O (interstitial) at the NiSi₂/3C-SiC coincidence interface ((111)∥(111), both Si-terminated) (areal solute density 1/1.13 nm⁻², commensurate 9:13 surface cells, θ = 13.9°, ε(SiC) = 2.9%, 2.9%) was studied in r2SCAN (remark: not checked against measurements; an idealized interface, with no sites tried inside the SiC), where its segregation energy for the energetically preferred site, interstitial solute in bulk NiSi₂ as reference (negative = stable segregation) equals -2.30 eV.

the Rb + Ba system (two neutral atoms in free space) (lowest electronic state found, relative to the separated-atom limit) was studied in scalar-relativistic Hartree-Fock (remark: not checked against measurements), where its E_int at R = 1.4 Å equals 74.83 eV, its E_int at R = 1.5 Å equals 55.10 eV, its E_int at R = 1.6 Å equals 40.95 eV, its E_int at R = 1.8 Å equals 23.12 eV, its E_int at R = 2 Å equals 13.58 eV and its E_int at R = 2.2 Å equals 8.184 eV.

Within r2SCAN+rVV10, a free-standing (010) film of 6 cation layers cut from polar orthorhombic (Pca21) Hf0.5Zr0.5O2 (polar axis c, Hf and Zr in alternate planes, at +1.5% biaxial strain, bare) (remark: not checked against measurements; it may have no barrier to the lower form; only metastable) is found to have a ⟨d_M–O⟩ for surface μ_2-O of 1.98 angstrom, a mean Bader charge of 2-coordinate oxygen at the surface of -1.22 e, a ⟨d_M–O⟩ for surface μ_4-O of 2.24 angstrom and a mean Bader charge of 4-coordinate oxygen at the surface of -1.37 e.

Within LAK on r2SCAN geometries, an O atom (bonded to 1 In and 3 Zn; 3.61 Å from the defect) at interstitial H (charge -1; as a hydroxyl; nearest metals Ga at 2.4 Å, Zn at 2.5 Å, Ga at 3.1 Å, Ga at 3.6 Å and Zn at 3.6 Å) in amorphous InGaZnO4 of low density (5.24 g/cm³) (remark: such values missed their lab check; a learned potential made the glass; it may ionize in a larger cell; metals trap two of the electrons, and in HSE06 such forms are almost never as stable as charge +1; includes a lasting rearrangement of the glass) is found to have a ¹⁷O QCC (C_Q) of -3.06 MHz.

H⁻ production by DEA to gas-phase ZnH(SH) with Zn(SH) as the neutral fragment was studied in ωB97M-V//ωB97X-D3(BJ) (remark: not checked against measurements), where its minimum energy thermochemically required for the reaction at 0 K equals 2.61 eV.

The reaction O-[C3H9Si]* + Ru(EtCp)(dmpd) → O-Ru(EtCp)* + [C3H9Si]dmpd (Ru(EtCp)(dmpd) = (2,4-dimethylpentadienyl)(ethylcyclopentadienyl)ruthenium) at a full inhibitor layer of (dimethylamino)trimethylsilane (bound by SiMe3(NMe2) + H* → SiC3H9* + C2H7N; 2.8 per nm²), less one molecule per cell, on a-SiO₂ (4.1 OH/nm²) (A = 1.45 nm² per cell) was studied in r2SCAN+rVV10 (remark: not checked against measurements; a higher saddle may lie on the way; from a constrained structure, not a true saddle; one patch of a glass that a learned potential made; the slab has a lower form), where its ΔE_TS (vs. separated reactants) equals 2.02 eV and its energy barrier with respect to the adsorbed state equals 2.79 eV.

the oxidative attack of H₂O₂ together with HF on the Si–Si bond of the silicon model cluster SiH(SiH₃)₂-SiH₃ in water (3 additional explicit water molecules, 1 M preassociated etchant, stepwise oxidation) was studied in ωB97M-V/C-PCM//B3LYP-D4 (remark: this method missed its lab check; the change with temperature is unreliable), where its log10 of the pseudo-first-order Eyring rate constant per bond in s⁻¹ at 80 °C and 1 mol/L preassociated etchant equals -8.6.

Within ωB97M-V/SMD//B3LYP-D4, acid hydrolysis of the Si–N bond in the silicon nitride cluster model Si(NHSiH₃)(NH₂)₂-NH₂ by H₃O⁺ in aqueous solution (with 3 extra explicit water molecules and 1 M etchant, via an associative route) (remark: this method missed its lab check; in ωB97M-V/SMD it lies below a neighboring minimum, so is no barrier from that side) is found to have a relative Gibbs energy of TS2 (hydrogen transfer, 25 °C, separated reactants as zero) of -13.2 kJ/mol and a Gibbs free energy of TS3 (2 H transfers) relative to the separated reactants at 25 °C of 1.3 kJ/mol.